Simulation summary

Crystal, Symmetry, Case, Method, Remark, Result, experiment
CuNb7S16, "P2/c, no. 13", -, r2SCAN+rVV10, -, mass per unit volume 4.39 g cm⁻³; decomposition energy (negative if stable) 58 meV/atom; cohesive energy Ec 5.26 eV/atom; D(EF) 0.22 per eV per atom, -
TaWTe4, "Pmn21, no. 31", -, r2SCAN+rVV10, -, mass per unit volume 9.28 g cm⁻³; decomposition energy (negative if stable) 9 meV/atom; cohesive energy Ec 4.72 eV/atom; D(EF) 0.38 per eV per atom, -
wurtzite AlAs, P63mc, -, HSE06+D3, -, calculated band gap Eg 2.38 eV, "AlAs (cubic, F-43m): band gap = 2.16 eV (indirect)"
TaMn2, "Fd-3m, no. 227", -, r2SCAN, -, mass per unit volume 11.69 g cm⁻³; cohesive energy Ec 4.83 eV/atom; D(EF) 0.87 per eV per atom, -
Tl2Hf7N6, "P-3m1, no. 164", -, r2SCAN, -, V/N 14.1 Å³ per atom, -
La3AsSe3(13-41) surface, "R3c, no. 161", -, r2SCAN, -, specific surface energy 0.83 J m-2, -
MnZr(BO3)2, "R-3, no. 148", -, r2SCAN+U, -, site magnetic moment (max.) 4.33 μB; volume magnetization μ0M 0.00 T; ferromagnetic stabilization energy relative to the lowest competing magnetic order -1 meV per magnetic atom, -
LiMg2AlTe4, "I-4, no. 82", -, r2SCAN, -, G 14 GPa; E-modulus 38 GPa, -
Mg2HgZnSe4, "I-42m, no. 121", -, r2SCAN+rVV10, -, total magnetic moment per atom 0.00 μB per atom, -
LaY3Hf2Ta2N10, "P1, no. 1", -, r2SCAN, -, ΔHf -1.69 eV/atom, -
Ba8Pd8O23, "P-1, no. 2", -, r2SCAN, the magnetic order is undecided, site magnetic moment (max.) 0.19 μB; volume magnetization μ0M 0.00 T; ferromagnetic stabilization energy relative to the lowest competing magnetic order 0.0 meV per magnetic atom, -
LiLa4Tl3, "Im-3m, no. 229", -, r2SCAN, -, V/N 31.0 Å³ per atom, -
BaTaO3, "Pm-3m, no. 221", -, r2SCAN+rVV10, -, total magnetic moment per atom 0.00 μB per atom, -
Zr5ZnSb2, C2, -, r2SCAN+rVV10, -, mass per unit volume 7.49 g cm⁻³; decomposition energy (negative if stable) 29 meV/atom; cohesive energy Ec 5.31 eV/atom; D(EF) 0.58 per eV per atom, -
Sn3Sb2Te3, "R3m, no. 160", "scheme: MBD-FI, parts: layers", HSE06 without dispersion (on r2SCAN+rVV10's structures), -, HSE06 exfoliation energy without dispersion correction 15.5 meV/Å², -
Tl2WO4, Pnma, -, r2SCAN, -, V/N 20.4 Å³ per atom, -
MoGa6Al7Sb6As7Cl, R3, -, r2SCAN+rVV10, -, site magnetic moment (max.) 2.76 μB; volume magnetization μ0M 0.00 T; absolute spin polarisation at the Fermi level 0.00 %; ferromagnetic stabilization energy relative to the lowest competing magnetic order -12 meV per magnetic atom, -
Hg4Ti2Te3S, P-3m1, -, r2SCAN, -, V/N 28.2 Å³ per atom, -
CaGd3Y4N8, I4/mmm, "neutral N vacancy, N-rich", r2SCAN, -, E_form 0.54 eV, -
InAl2As3, "Cc, no. 9", -, HSE06, -, calculated minimum direct band gap 2.04 eV, -
BiW2O7, P2/c, -, r2SCAN, -, ΔHf -2.06 eV/atom, -
ThSi, Cmcm, (010) surface, RPBE, -, RPBE-calculated nitrogen adsorption energy ΔE_N* -1.59 eV, -
Sr2ThO4, "Pbam, no. 55", -, r2SCAN, -, bulk modulus K 100 GPa, -
Na2Li4VSbS8, P-4m2, -, r2SCAN+rVV10, -, V/N 23.4 Å³ per atom, -
Ni3CuZn4, "P4/mmm, no. 123", -, r2SCAN, -, mass per unit volume 8.82 g cm⁻³; D(EF) 0.32 per eV per atom, -
Ca4Ni3O10, Pbca, -, r2SCAN, -, V/N 11.2 Å³ per atom, -
TaRe2(1 1 6) surface, "I4/mmm, no. 139", -, r2SCAN, -, specific surface energy 3.23 J m-2, -
bismuth tetroxide, "Pna21, no. 33", -, r2SCAN+rVV10, -, bulk modulus K 82 GPa, -
Mn3V3O8, C2/m, -, r2SCAN, -, V/N 10.9 Å³ per atom, -
LaI2Cl, Cmcm, compare: mixture, RPBE, -, V0 (RPBE) 74.03 Å³ per atom; RPBE formation energy -1.803 eV/atom, -
Al5Mo7N14, Cmcm, dilute O solute, r2SCAN, -, O_N defect relaxation volume ΔV_rel 1.3 Å^3, -
Ti3Mo2Tc2, "I4/mmm, no. 139", -, r2SCAN, -, bulk modulus K 206 GPa, -